MACE-MPA-0 (machine-learned potential) predicts that KCa₄AsO₃ (space group P-6m2, No. 187) has a single-crystal elastic constant C44 of 12.77 GPa, a Poisson's ratio (Voigt–Reuss–Hill average) of 0.321, a longitudinal acoustic velocity (polycrystalline average) of 4.960 km/s, a transverse sound velocity v_t of the polycrystalline aggregate of 2.546 km/s and a Debye characteristic temperature from elastic data of 293.4 K.